Calculated properties

* Ir3Si2 [P-3m1], (10-11) surface: r²SCAN work function Φ 4.86 eV
* LuHf2Os6 [R-3m]: r²SCAN B_0 272 GPa
* Bi3TiF13 [Cmcm]: r²SCAN V/N 15.7 Å3/atom
* Sr2InRuO6 [R-3]: r²SCAN theoretical energy band gap 1.35 eV